compound	symmetry	case	functional	remark	result
hexagonal La2O3	P-3m1	Sb on La's site, net spin 1 μB at charge -1 and 0 μB at charge -2, in a metastable form at charge -1	r2SCAN	one charge is never the lowest (negative U); such energies were too low in their lab check	vertical photoluminescence energy for electron capture at charge -1 0.19 eV; E_abs for electron photoemission to the conduction band from q = -2 (vertical) 2.57 eV
cubic In₂O₃	-	fluorine dopant on an oxygen site adjacent to an indium vacancy, on the In site with 6 O neighbours at a mean 2.19 Å, net spin 2 μB at charge +2 and 1 μB at charge +1	HSE06	the same atoms are lower as another defect; such energies were too low in their lab check	vertical photoluminescence energy for electron capture at charge +2 0.91 eV
c-Si	-	substitutional aluminum dopant adjacent to an iron interstitial, net spin 4 μB at charge +1 and 3 μB at charge 0	DD-r2SCAN	such values missed their lab check	vertical photoluminescence energy for electron capture at charge +1 0.90 eV; E_abs for electron photoemission to the conduction band from q = 0 (vertical) 1.10 eV; optical ionization energy (vertical) for hole detrapping from charge +1 0.25 eV
C	Fd-3m	Rh on C's site, net spin 1 μB at charge 0 and 0 μB at charge -1	r2SCAN	the spin is unsure; such energies were too low in their lab check	vertical photoluminescence energy for electron capture at charge 0 0.36 eV; E_abs for electron photoemission to the conduction band from q = -1 (vertical) 0.88 eV; vertical PL energy, valence band hole captured by the defect at q = -1 3.48 eV; optical ionization energy (vertical) for hole detrapping from charge 0 4.00 eV